DFT results

With r²SCAN, we obtain for Re2Si (#189) a shear modulus G of 108 GPa and an elastic modulus (E) of 289 GPa.
With r²SCAN, we obtain for cubic antiperovskite Mg3PN a shear modulus G of 86 GPa and an elastic modulus (E) of 200 GPa.
With r²SCAN, we obtain for Ni9AlGe2 (#123) a shear modulus G of 103 GPa and an elastic modulus (E) of 265 GPa.
With r²SCAN, we obtain for TaWGaC (#186) a shear modulus G of 107 GPa and an elastic modulus (E) of 276 GPa.